Computed values

## La-Au-In compound La6AuIn2 (P-62m)
DFT (r2SCAN) results
modulus of rigidity: 16.1 GPa
modulus of elasticity: 42.0 GPa
transverse contraction ratio: 0.31
crystallographic density Dx: 7.10 g/cm^3
incompressibility K: 35.5 GPa
universal anisotropy: 0.45

## Pa2SI8 (C2/m)
r2SCAN+rVV10 results
closest Pa–S contact distance: 2.54 angstrom
closest Pa–I contact distance: 2.87 angstrom

## sodium protactinium oxide (Na7PaO6) (R3)
r2SCAN shifted to the HSE06 gap results
threshold energy for direct absorption of 1 per micrometer: 4.96 eV
calculated absorption edge offset above Eg: 0.58 eV
threshold energy for direct absorption of 10 per micrometer: 5.60 eV
589 nm absorption coefficient due to k-conserving transitions: 0.00 per μm
ideal solar conversion efficiency of a 0.5 micron thick PV cell without phonon-assisted absorption: 0.0 %

## thallium cerium telluride (Tl9CeTe6) (I4/m)
r2SCAN+rVV10 results
μ_Ce: 1.05 μB

## silver gallium sulfide (Ag3GaS3) (P21/c)
r2SCAN shifted to the HSE06 gap results
calculated absorption edge offset above Eg: 0.34 eV
threshold energy for direct absorption of 10 per micrometer: 2.93 eV
589 nm absorption coefficient due to k-conserving transitions: 3.0 per μm
ideal solar conversion efficiency of a 0.5 micron thick PV cell without phonon-assisted absorption: 22.3 %

## Mn3Pt (Pmmn)
DFT (r2SCAN) results
D(EF): 0.31 per eV per atom

## Sr-Cu-Ga compound SrCu5Ga2 (Immm)
DFT (r2SCAN) results
D(EF): 0.39 per eV per atom

## sodium iron neptunium oxide (Na2Fe2NpO6) (Cm)
r2SCAN+U results
magnetic moment: 0.0 μB/atom

## V-Rh compound VRh (Cmmm)
r2SCAN+SOC results
anisotropy constant K: 0.072 MJ/m³
magnetic anisotropy energy (MAE): 0.012 meV per magnetic atom

## Sc-Mg-Zn compound ScMgZn17 (R3m)
DFT (r2SCAN) results
electric field gradient Vzz at Sc: 0.58 ×10²¹ V/m²
EFG asymmetry (Sc): 0.00
Sc quadrupolar coupling magnitude: 3.06 MHz
highest NQR transition frequency for Sc: 0.657 MHz
electric field gradient Vzz at Mg: 0.76 ×10²¹ V/m²
EFG asymmetry (Mg): 0.00

## K3CdB5O10 (P21/c)
DFT (r2SCAN) results
closest B–O contact distance: 1.33 angstrom
closest Cd–O contact distance: 2.15 angstrom
closest K–O contact distance: 2.61 angstrom

## NiIr2Cu (P4mm)
DFT (r2SCAN) results
interband contribution to ε2 at 0.5 eV: 136
interband contribution to ε2 at 0.75 eV: 98
interband contribution to ε2 at 1 eV: 108
interband contribution to ε2 at 1.25 eV: 75
interband contribution to ε2 at 1.5 eV: 50
interband contribution to ε2 at 2 eV: 32

## Sr2Pt (Fm-3m)
DFT (r2SCAN) results
wavelength of the reflectance dip: 410 nm
R at the reflectance dip: 14 %

## Zr6C2ON3 (C2/m)
DFT (r2SCAN) results
mean Zr Bader volume: 11.7 Å3
mean C Bader volume: 14.1 Å3
mean O Bader volume: 12.2 Å3
mean N Bader volume: 12.9 Å3

## RbInPo2 (I4/mcm)
r2SCAN+rVV10 results
electron occupation of the 6p subshell per polonium atom: 4.5
VBM-referenced center of mass of the occupied Po 6p partial DOS: -1.43 eV

## Ba-Mg-Cu compound BaMg4Cu (Pmma)
DFT (r2SCAN) results
unscreened Drude plasma energy: 3.91 eV
lowest principal unscreened plasma frequency: 2.46 eV
first (lowest) plasmon energy: 9.43 eV
plasmonic figure of merit −ε′/ε″ at 633 nm: 0.75
opaque-surface solar absorptance α_sol: 29 %
VLT (10 nm film): 28 %

## SmYS2Cl2 (Pmm2)
r2SCAN+rVV10 shifted to the HSE06 gap results
remark: 4f levels left out
threshold energy for direct absorption of 1 per micrometer: 4.18 eV
calculated absorption edge offset above Eg: 0.41 eV
threshold energy for direct absorption of 10 per micrometer: 4.36 eV
589 nm absorption coefficient due to k-conserving transitions: 0.00 per μm
ideal solar conversion efficiency of a 0.5 micron thick PV cell without phonon-assisted absorption: 0.0 %

## barium zinc manganese telluride (BaZnMnTe3) (Cmcm)
r2SCAN+rVV10 results
electric field gradient Vzz at Ba: 2.07 ×10²¹ V/m²
EFG asymmetry (Ba): 0.82
Ba quadrupolar coupling magnitude: 11.8 MHz
highest NQR transition frequency for Ba: 6.54 MHz
electric field gradient Vzz at Zn: -1.91 ×10²¹ V/m²
EFG asymmetry (Zn): 0.83

## Pd2Pt4Cu (C2/m)
DFT (r2SCAN) results
interband contribution to ε2 at 0.5 eV: 240
interband contribution to ε2 at 0.75 eV: 113
interband contribution to ε2 at 1 eV: 66
interband contribution to ε2 at 1.25 eV: 45
interband contribution to ε2 at 1.5 eV: 35
interband contribution to ε2 at 2 eV: 21

## Sc2Rh5SiB2 (P4/mbm)
DFT (r2SCAN) results
ε1 at 633 nm: 7.3
dielectric loss factor ε″ at 633 nm wavelength: 18

## BaMg2Au4Al (R-3m)
DFT (r2SCAN) results
Bader partial charge averaged over Ba sites: 1.31 e
Bader partial charge averaged over Mg sites: 1.58 e
Bader partial charge averaged over Au sites: -1.55 e
Bader partial charge averaged over Al sites: 1.74 e

## chromium protactinium zirconium oxide (CrPaZrO6) (P-31c)
r2SCAN+U results
Zr quadrupolar coupling magnitude: 36.7 MHz
highest NQR transition frequency for Zr: 11.0 MHz
electric field gradient Vzz at O: 4.93 ×10²¹ V/m²
EFG asymmetry (O): 0.38
O quadrupolar coupling magnitude: 3.05 MHz
highest NQR transition frequency for O: 0.892 MHz

## Na2BrCl (R-3m)
r2SCAN+SOC results
r²SCAN bandgap including SOC: 4.90 eV

## LiAuI2 (R-3m)
r2SCAN+rVV10 results
hole effective mass in the ab plane: 1.1 m₀
hole effective mass along [001]: 0.96 m₀